Computed values

compound	symmetry	system	method	remark	net magnetic moment [μB per atom]
monoclinic Fe<sub>2</sub>Co<sub>3</sub>Pt<sub>4</sub>(001) surface	#12	22.5 Å film	LDA	-	1.4
IrNiO<sub>4</sub>	-	(001) film, about 10 Å thick (on the ordered crystal's own axes), with N for the outermost O	PBEsol	-	0.0
Pd4Pt2CoAl2	Cm	-	SOGGA	-	0.3
rhombohedral LiCrSe<sub>2</sub>(11-20) surface	#166	7.3 Å film	PBEsol	-	0.8
Co6Zn2C	P4/mmm	-	PBEsol	-	0.7
Fe6Ge2P	P-62m	(10-10) surface, 5.5 Å film	HSE06	-	1.9
V6GaNi	Pm-3	-	PBEsol	-	0.2
Fe<sub>2</sub>Co<sub>3</sub>	-	(0001) film, about 8 Å thick ({111} on the underlying cubic axes), with Mn for the outermost Co	LDA	-	2.4
monoclinic Co<sub>3</sub>Ni<sub>2</sub>O<sub>8</sub>(100) surface	#12	13.3 Å film	r2SCAN+rVV10	-	0.4
orthorhombic Ti<sub>4</sub>CuAg<sub>5</sub>	#38	-	r2SCAN	-	0.4
rhombohedral Mn<sub>3</sub>Fe<sub>3</sub>Co(11-20) surface	#160	4.9 Å film	r2SCAN	not the ground state	3.2
monoclinic MnTiVS<sub>4</sub>(010) surface	#8	6.5 Å film	r2SCAN	-	1.1